DFT results

| crystal | space group | system | theory | remark | result | expt. |
|---|---|---|---|---|---|---|
| Ba2SnZrO6 | P4/mmm | - | DFT-PBEsol | without LO-TO splitting | highest optical phonon frequency at Γ 705 cm^-1 | - |
| Al₇P₂As₅ | R3m | - | DFT-PBE | - | frequency of the lowest Γ-point optical mode (negative values denote imaginary frequencies) 42.25 cm^-1; ε∞ (isotropic average) 9.103; directionally averaged long-wavelength refractive index 3.017 | - |
| NbW₂Mo₃ | C2/m | (010) in-plane biaxial strain of -1.6% | DFT-PBEsol | - | average volume per atom 15.5 Å³/atom | - |
| VLiI2F | P2/m | - | DFT-PBEsol | - | formation enthalpy -1.30 eV/atom | - |
| BaH₂ (barium hydride) | P4₂/mnm | - | DFT-PBEsol | - | formation enthalpy -0.34 eV/atom | BaH2 (Pnma): formation enthalpy -171.1 kJ/mol (298 K) |
| Ca₂LaSiP | P4mm | - | WC | - | formation enthalpy -0.38 eV/atom | - |
| Sn₃GeSi₂N₈ | Imm2 | (010) biaxial strain, ε∥ = -2.4%, ε⊥ = 0 | DFT-PBEsol | - | calculated minimum vertical band gap 0.950 eV | - |
| TaO2H | P4/mmm | on the lattice of TaO2F | WC | - | calculated minimum vertical band gap 1.574 eV | - |
| In₃Ga₂As₅ | I-4m2 | (100) in-plane biaxial strain of -1% | optB88-vdW | - | E_strained − E_unstrained 1.712 meV/atom; direction-averaged in-plane stress σip (positive for tension) -1.066 GPa | - |
| Nb₃Mo₃PtAl | R3 | - | DFT-r2SCAN | - | formation enthalpy -0.28 eV/atom | - |
| GaAlP2 | P3m1 | +1% uniaxial strain along [0001] | DFT-PBE | - | average volume per atom 21.0 Å³/atom | - |
| BaPb₂P₂ | P-3m1 | - | DFT-r2SCAN | - | average volume per atom 31.6 Å³/atom | - |
| TbCo₃Ga₂ | P6/mmm | - | DFT-PBE | - | formation enthalpy -0.37 eV/atom | - |
| HgMnSe₂ | P3m1 | - | DFT-PBE | - | electronic DOS in a window of about ±0.2 eV centered on the Fermi energy 0.032 states/eV per atom; spin polarisation in the vicinity of the Fermi level 44.97 %; largest atomic spin magnetic moment 4.299 Bohr magnetons | - |
| Hf₃SiO₈ | P2/m | at 12 gigapascals | HSE06@PBE | - | calculated minimum vertical band gap 5.075 eV | - |
| CdHg₅Se₆ | P1 | - | HSE06@PBE | - | calculated minimum vertical band gap 1.464 eV | - |
| MoZrS₄ | Cmmm | at 1 gigapascals | DFT-r2SCAN | - | average volume per atom 20.8 Å³/atom | - |
| Hg4SeTe3 | P3m1 | on the lattice of Cd4SeTe3 | DFT-PBEsol | without LO-TO splitting | highest optical phonon frequency at Γ 164 cm^-1 | - |
| Fe₂CoAl | P4/mmm | - | DFT-PBEsol | without LO-TO splitting | highest optical phonon frequency at Γ 333 cm^-1 | - |
| Zn2SSe | P3m1 | - | HSE06@PBE | - | calculated minimum vertical band gap 2.565 eV | - |
| NbWReS₆ | - | nanosheet, biaxially strained in plane by +1.2% | DFT-PBE | - | electron band mass 1.17 m0 | - |
| γ-molybdenum monocarbide | - | strained +0.75% in shear between [1-100] and [11-20] | PET-OMAD-S (machine-learned potential) | - | E_strained − E_unstrained 0.368 meV/atom; shear stress 1.525 GPa | - |
| Li2VBiO6 | R3 | - | DFT-PBEsol | - | calculated minimum vertical band gap 1.195 eV | - |
| LaBiAl₂O₆ | R32 | - | DFT-r2SCAN | - | formation enthalpy -2.93 eV/atom | - |
| CdZnS₂ | P3m1 | uniaxially strained by -1.2% along [0001] | DFT-PBE | - | E_strained − E_unstrained 1.019 meV/atom; uniaxial normal stress (compression negative) -1.094 GPa | - |
| Zr₄Se₃S₅ | Cm | - | PBE+D3(BJ) | - | formation enthalpy -1.54 eV/atom | - |
| Sr2NbSnO6 | P4/m | - | DFT-r2SCAN | - | electronic DOS in a window of about ±0.2 eV centered on the Fermi energy 0.358 states/eV per atom | - |
| CdHgSe₂ | R3m | (0001) in-plane biaxial strain of -2% | PBE+D3(BJ) | - | E_strained − E_unstrained 5.975 meV/atom; direction-averaged in-plane stress σip (positive for tension) -1.575 GPa | - |
| TiTe₂ (titanium ditelluride) | - | nanosheet | DFT-r2SCAN | - | mean nearest-neighbor separation 2.775 Å; thickness excluding van der Waals radii 3.412 Å; length of lattice vector a 3.791 Å; average nearest-neighbor distance at the 3-coordinate Te site 2.775 Å | - |
| Sc₂Cd₃SnO₈ | Cm | uniaxially strained by +3% along [001] | PBEsol0 | - | calculated minimum vertical band gap 3.199 eV | - |
| L21 Ru₂FeSn | - | - | PET-OMat-S (machine-learned potential) | - | formation enthalpy 0.01 eV/atom | - |
| BaHfGe₂O₇ | Imma | - | SevenNet-l3i5+D3(BJ) (machine-learned potential) | without LO-TO splitting | highest optical phonon frequency at Γ 828 cm^-1 | - |